formula, space group, theory, result
orthorhombic MgMn₂Se₃, Immm, DFT-r2SCAN, mean Bader charge (Mg) 1.68 e; mean Bader charge (Mn) 1.20 e; mean Bader charge (Se) -1.36 e
monoclinic PtSbSn₆, C2/m, DFT-r2SCAN, mean Bader charge (Pt) -1.22 e; mean Bader charge (Sn) 0.27 e; mean Bader charge (Sb) -0.40 e
tetragonal Ga₆Gd, P4/nbm, DFT-r2SCAN, mean Bader charge (Gd) 1.45 e; mean Bader charge (Ga) -0.24 e
orthorhombic Au₃Bi, Pmmn, DFT-r2SCAN, mean Bader charge (Au) -0.24 e; mean Bader charge (Bi) 0.73 e
La5Ni2Au2, Cmce, DFT-r2SCAN, mean Bader charge (La) 1.19 e; mean Bader charge (Ni) -1.41 e; mean Bader charge (Au) -1.57 e
KZnNpSe3, Cmcm, r2SCAN+rVV10, mean Bader charge (K) 0.83 e; mean Bader charge (Zn) 0.70 e; mean Bader charge (Np) 1.78 e; mean Bader charge (Se) -1.10 e
orthorhombic Bi₂PPd₈, Immm, DFT-r2SCAN, mean Bader charge (Pd) -0.16 e; mean Bader charge (Bi) 0.57 e; mean Bader charge (P) 0.16 e
triclinic Cl₆NaTiTl₂, P1̄, r2SCAN+U+rVV10, mean Bader charge (Na) 0.88 e; mean Bader charge (Tl) 0.79 e; mean Bader charge (Ti) 1.94 e; mean Bader charge (Cl) -0.73 e
hexagonal NiPdSi, P6̄2m, DFT-r2SCAN, mean Bader charge (Ni) -0.22 e; mean Bader charge (Pd) -0.37 e; mean Bader charge (Si) 0.59 e
monoclinic CoInNbS₃, P2₁/m, DFT-r2SCAN, mean Bader charge (Co) 0.48 e; mean Bader charge (In) 0.72 e; mean Bader charge (Nb) 1.77 e; mean Bader charge (S) -0.99 e
triclinic LaMnO₆SrTi, P1, r2SCAN+U, mean Bader charge (Sr) 1.62 e; mean Bader charge (La) 2.16 e; mean Bader charge (Mn) 1.84 e; mean Bader charge (Ti) 2.34 e; mean Bader charge (O) -1.33 e
Sr(NH2)2, P21/c, DFT-r2SCAN, mean Bader charge (Sr) 1.59 e; mean Bader charge (N) -1.39 e; mean Bader charge (H) 0.29 e
monoclinic C₂FY₂, C2/c, DFT-r2SCAN, mean Bader charge (Y) 1.85 e; mean Bader charge (C) -1.39 e; mean Bader charge (F) -0.92 e
cubic CoMn₇, Im3̄m, DFT-r2SCAN, mean Bader charge (Mn) 0.07 e; mean Bader charge (Co) -0.50 e
hexagonal Ba₄O₉Sb₂, P6₃/m, DFT-r2SCAN, mean Bader charge (Ba) 1.61 e; mean Bader charge (Sb) 2.95 e; mean Bader charge (O) -1.37 e
Sc3Mo3Ru10B4, Amm2, DFT-r2SCAN, mean Bader charge (Sc) 1.60 e; mean Bader charge (Mo) 0.77 e; mean Bader charge (Ru) -0.59 e; mean Bader charge (B) -0.31 e
rhombohedral IrLa₂Sr, R3̄m, DFT-r2SCAN, mean Bader charge (Sr) 0.22 e; mean Bader charge (La) 0.94 e; mean Bader charge (Ir) -2.06 e
Heusler GaHfNi₂, -, DFT-r2SCAN, mean Bader charge (Ni) -0.75 e; mean Bader charge (Hf) 1.57 e; mean Bader charge (Ga) -0.07 e
tetragonal MgNiSc, I4mm, DFT-r2SCAN, mean Bader charge (Sc) 1.31 e; mean Bader charge (Mg) 1.11 e; mean Bader charge (Ni) -2.42 e
orthorhombic InLiO₄Sn, Imma, DFT-r2SCAN, mean Bader charge (Li) 0.92 e; mean Bader charge (In) 1.92 e; mean Bader charge (Sn) 2.49 e; mean Bader charge (O) -1.33 e
triclinic Cu₂F₈SnTl, P1̄, r2SCAN+U, mean Bader charge (Tl) 0.89 e; mean Bader charge (Cu) 1.13 e; mean Bader charge (Sn) 2.83 e; mean Bader charge (F) -0.75 e
monoclinic KNpO₄, P2₁/c, DFT-r2SCAN, mean Bader charge (K) 0.89 e; mean Bader charge (Np) 2.96 e; mean Bader charge (O) -0.96 e
triclinic F₄H₂K, P1̄, r2SCAN+rVV10, mean Bader charge (K) 0.92 e; mean Bader charge (H) 0.75 e; mean Bader charge (F) -0.60 e
orthorhombic BaF₅In, Immm, DFT-r2SCAN, mean Bader charge (Ba) 1.76 e; mean Bader charge (In) 2.21 e; mean Bader charge (F) -0.79 e
hexagonal Ga₅Mo, P6₃22, DFT-r2SCAN, mean Bader charge (Mo) 0.14 e; mean Bader charge (Ga) -0.03 e
orthorhombic BiSn₂Sr₂, Cmmm, r2SCAN+rVV10, mean Bader charge (Sr) 1.36 e; mean Bader charge (Sn) -0.83 e; mean Bader charge (Bi) -1.07 e
monoclinic AuBa₂Zn₂, C2/m, DFT-r2SCAN, mean Bader charge (Ba) 1.15 e; mean Bader charge (Au) -1.23 e; mean Bader charge (Zn) -0.53 e
tetragonal CuNi₁₄Ta, P4/mmm, DFT-r2SCAN, mean Bader charge (Ta) 1.29 e; mean Bader charge (Ni) -0.10 e; mean Bader charge (Cu) 0.10 e
monoclinic Ba₃Nb₄O₂₁Ti₄, C2/c, DFT-r2SCAN, mean Bader charge (Ba) 1.67 e; mean Bader charge (Ti) 2.35 e; mean Bader charge (Nb) 2.88 e; mean Bader charge (O) -1.24 e
orthorhombic LaN₆Ti₄, Cmcm, DFT-r2SCAN, mean Bader charge (La) 1.84 e; mean Bader charge (Ti) 2.00 e; mean Bader charge (N) -1.64 e
hexagonal FeHf₆Zn₂, P6̄2m, DFT-r2SCAN, mean Bader charge (Hf) 0.83 e; mean Bader charge (Fe) -2.08 e; mean Bader charge (Zn) -1.44 e
monoclinic Al₃RhZn, P2₁/c, DFT-r2SCAN, mean Bader charge (Rh) -3.17 e; mean Bader charge (Zn) -0.78 e; mean Bader charge (Al) 1.32 e